According to rev-vdW-DF2//r2SCAN+rVV10, the reaction MoO2Br* + H2 → MoHO2* + HBr on amorphous Ta<sub>2</sub>O<sub>5</sub> at 4.7 OH per nm² with surface O-MoO<sub>2</sub>Br* formed via O-H* + MoO<sub>2</sub>Br<sub>2</sub> → O-MoO<sub>2</sub>Br* + HBr (1.27 nm² cell) (remark: not checked against measurements; one patch of a glass that a learned potential made; the adsorbed and transition states count from slightly different forms of the surface; the precursor's own reaction is doubtful; the slab has a lower form) has an E<sub>a</sub> from the adsorbed state of 1.54 eV. At the rev-vdW-DF2//r2SCAN+rVV10 level, the reaction [C3H4F3S]* + Ru(tmm)(CO)3 → [C3H4F3S]Ru(tmm)(CO)2* + CO (Ru(tmm)(CO)3 = tricarbonyl(trimethylenemethane)ruthenium) at a full inhibitor layer of CF3C2H4SH (bound by CF3C2H4SH → C3H4SF3* + ½ H2; 5.6 per nm²) on bare (100) face of TiN (1.78 nm² cell) (remark: not checked against measurements; from a constrained structure, not a true saddle) shows a ΔE<sub>TS</sub> (vs. separated reactants) of 8.25 eV and an E<sub>a</sub> from the adsorbed state of 8.47 eV. According to optB88-vdW//r2SCAN+rVV10, the reaction [C4H9S]* + HfCl4 → Cl* + [C4H9S]HfCl3* at a full inhibitor layer of butanethiol (bound by BuSH + OH* → C4H9S* + H2O; 5.5 per nm²) on wurtzite ZnO(0001) surface hydroxylated with 5.6 OH/nm² at bridging sites (1.44 nm² cell) (remark: not checked against measurements; in the adsorbed product the ligand only bridges to the surface; other bonds change too; the polar slab has an unscreened field) has a ΔE<sub>rxn</sub> (separated reactants → adsorbed products) of 0.80 eV. At the optB88-vdW//r2SCAN+rVV10 level, the reaction MoCl5 → MoCl4* + Cl* at a full inhibitor layer of (3-aminopropyl)triethoxysilane (bound by APTES → SiC7H18NO2* + C2H5O*; 1.3 per nm²), less one molecule per cell, on clean (110) facet of W (1.48 nm² cell) (remark: not checked against measurements) shows a ΔE<sub>TS</sub> (vs. separated reactants) of -6.41 eV and a shift of the transition-state energy by the inhibitor, inhibited less uninhibited surface, each at its best site of -0.42 eV. At the optB88-vdW//r2SCAN+rVV10 level, the reaction Ru(tmm)(CO)3 → Ru(tmm)(CO)2* + CO (Ru(tmm)(CO)3 = tricarbonyl(trimethylenemethane)ruthenium) on OH-covered m-HfO<sub>2</sub>(-111) (terminal hydroxyls: 2.3 nm⁻², bridging hydroxyls: 2.3 nm⁻²) (1.31 nm² cell) (remark: r2SCAN+rVV10 missed its lab check on barriers) shows an E<sub>a</sub> from the adsorbed state of 1.40 eV and a ΔE<sub>TS</sub> (vs. separated reactants) of 0.50 eV. According to HSE06-D3(BJ)//r2SCAN+rVV10, the reaction MoOCl4 → MoOCl3* + Cl* (opening one of the surface's Si-Ge bonds) on 2×1 reconstruction of the Si<sub>0.5</sub>Ge<sub>0.5</sub> (100) surface terminated with one hydrogen per dimerized atom (1.22 nm² cell) (remark: r2SCAN+rVV10 missed its lab check on barriers; a lower path may exist; a spin crossing wasn't calculated; a structure isn't fully relaxed; an electron probably moves on adsorption; its electronic state is in doubt; one random arrangement of the alloy; other bonds change too) has an E<sub>a</sub> from the adsorbed state of 0.77 eV. At the transition-state theory on optB88-vdW//r2SCAN+rVV10 level, H2O adsorbed on a full inhibitor layer of 1,3-dimethylimidazol-2-ylidene (bound by IMe → C5H7N2* + ½ H2; 3.8 per nm²) on clean (0001) facet of Ru (1.57 nm² cell, gas at 10 Pa) (remark: r2SCAN+rVV10 missed its lab check on layers' densities and losses; may be too slow, as its settled product isn't used) shows a log10 θ<sub>eq</sub> of the intact molecule at 250 °C, neglecting reactions of -6.7. At the transition-state theory on rev-vdW-DF2//r2SCAN+rVV10 level, the reaction [C4H9S]* + Ru(dmpd)2 → dmpd* + [C4H9S]Ru(dmpd) (Ru(dmpd)2 = bis(2,4-dimethylpentadienyl)ruthenium) at a full inhibitor layer of butanethiol (bound by BuSH → C4H9S* + ½ H2; 6.1 per nm²) on bare Cu(111) (1.48 nm² cell, gas at 10 Pa) (remark: not checked against measurements; a surface atom is drawn up, over an unknown barrier; an inhibitor lifts off the surface, over an unknown barrier; from a constrained structure, not a true saddle; includes a rearrangement of the surface; the final products' energy is unknown; with estimated vibrations) shows a common logarithm of the net per-site reaction rate in s⁻¹ at 150 °C, competition from other reactions ignored of -37.8, a common logarithm of the net per-site reaction rate in s⁻¹ at 250 °C, competition from other reactions ignored of -30.7 and a common logarithm of the net per-site reaction rate in s⁻¹ at 350 °C, competition from other reactions ignored of -25.9. At the optB88-vdW//r2SCAN+rVV10 level, the reaction O-H* + Ru(EtCp)2 → O-Ru(EtCp)* + EtCpH (Ru(EtCp)2 = bis(ethylcyclopentadienyl)ruthenium) at a full inhibitor layer of (tert-butyl)(dimethylamino)dimethylsilane (bound by SiMe2(tBu)(NMe2) + H* → SiC6H15* + C2H7N; 2.1 per nm²), less one molecule per cell, on amorphous SiO2 with 4.1 OH per nm² (1.45 nm² cell) (remark: not checked against measurements; one patch of a glass that a learned potential made; the slab has a lower form) shows a ΔE<sub>rxn</sub> (separated reactants → adsorbed products) of 0.64 eV and a reaction energy from the separated reactants to the separated products of 1.83 eV. At the transition-state theory on rev-vdW-DF2//r2SCAN+rVV10 level, the reaction N-H* + MoCp2H2 → N-MoH2(C5H5)* + CpH (MoCp2H2 = bis(cyclopentadienyl)dihydridomolybdenum) at a full inhibitor layer of acetic acid (bound by AcOH + NH2* → C2H3O2* + NH3; 4.3 per nm²) on amorphous Si<sub>3</sub>N<sub>4</sub> surface with 4.3 NH<sub>2</sub> nm⁻² and 4.3 NH nm⁻² (1.16 nm² cell, gas at 10 Pa) (remark: not checked against measurements; from a constrained structure, not a true saddle; its edge-sharing tetrahedra may be unusually reactive; one patch of a glass that a learned potential made; other bonds change too; the slab has a lower form; with estimated vibrations) shows a common logarithm of the net per-site reaction rate in s⁻¹ at 150 °C, competition from other reactions ignored of -31.9, a common logarithm of the net per-site reaction rate in s⁻¹ at 250 °C, competition from other reactions ignored of -26.1 and a common logarithm of the net per-site reaction rate in s⁻¹ at 350 °C, competition from other reactions ignored of -22.1. At the HSE06-D3(BJ)//r2SCAN+rVV10 level, the reaction PCl3 → PCl2* + Cl* on H-capped germanium (100)-(2×1) surface, one H on each atom of the dimers (1.28 nm² cell) (remark: not checked against measurements; other bonds change too) shows a ΔE<sub>rxn</sub> (separated reactants → adsorbed products) of -0.69 eV. At the transition-state theory on optB88-vdW//r2SCAN+rVV10 level, the reaction MoO2Cl2 → MoOCl2* + O* at a full inhibitor layer of butanethiol (bound by BuSH → C4H9S* + ½ H2; 5.9 per nm²), less one molecule per cell, on clean (110) facet of Mo (1.54 nm² cell, gas at 10 Pa) (remark: not checked against measurements; from a constrained structure, not a true saddle; its electronic state is in doubt; the top may be a constrained point on the way into the layer; with estimated vibrations) shows a log10 of the back-reaction rate constant in s⁻¹ at 400 °C of -8.5 and a log10 of the reactive sticking coefficient at 400 °C of -0.2. At the r2SCAN+rVV10 level, (cyclopentadienyl)tris(dimethylamido)hafnium adsorbed on clean (111) facet of Ir (1.02 nm² cell) (remark: crowded by its periodic images; the adsorbed molecule has a nearly broken bond) shows an energy of molecular adsorption, with negative values meaning bound of -3.95 eV. At the rev-vdW-DF2//r2SCAN+rVV10 level, the reaction Mo(CO)3(cht·H)* + H2 → MoH(CO)3(cht·H)* + H* (with that H on an atom that held the fragment) on amorphous WO3 with 4.1 OH per nm² (a model of tungsten's native oxide), carrying the product of O-H* + Mo(cht)(CO)3 → O-Mo(CO)3(cht·H)* (1.46 nm² cell) (remark: not checked against measurements; a lower path may exist; an unconfirmed saddle; one patch of a glass that a learned potential made; the precursor's own reaction is doubtful) shows an E<sub>a</sub> from the adsorbed state of 1.12 eV and a ΔE<sub>TS</sub> (vs. separated reactants) of 1.02 eV. According to transition-state theory on optB88-vdW//r2SCAN+rVV10, the reaction O-H* + MoO2Cl2 → O-MoO2Cl* + HCl at a full inhibitor layer of trimethoxy(phenyl)silane (bound by SiPh(OMe)3 + H* → SiC8H11O2* + CH4O; 1.8 per nm²) on amorphous Al<sub>2</sub>O<sub>3</sub> with 7.2 OH/nm² (1.11 nm² cell, gas at 10 Pa) (remark: not checked against measurements; one patch of a glass that a learned potential made; the slab has a lower form; with estimated vibrations) has a common logarithm of the net per-site reaction rate in s⁻¹ at 250 °C, competition from other reactions ignored of -2.3, a common logarithm of the net per-site reaction rate in s⁻¹ at 400 °C, competition from other reactions ignored of -2.1 and a common logarithm of the net per-site reaction rate in s⁻¹ at 550 °C, competition from other reactions ignored of -1.9. At the rev-vdW-DF2//r2SCAN+rVV10 level, the reaction Mo(CO)6 → Mo(CO)5* + CO on Si(100)(2×1) saturated with one NH<sub>2</sub>/H pair per dimer (all NH<sub>2</sub> on one side of the row) (1.18 nm² cell) (remark: r2SCAN+rVV10 missed its lab check on barriers) shows an E<sub>a</sub> from the adsorbed state of 1.30 eV and a ΔE<sub>TS</sub> (vs. separated reactants) of 0.89 eV.